Computed values

## Al2GaN2P (Cm, No. 8), +2.4% equibiaxial strain in (100)
PET-OMat-S (machine-learned potential) results
energy relative to the unstrained cell: 13.46 meV/atom
mean in-plane stress, positive in tension: 6.269 GPa

## CuRhMo3Ti3 (R3, No. 146)
HSE12 results
theoretical band gap: 0.00 eV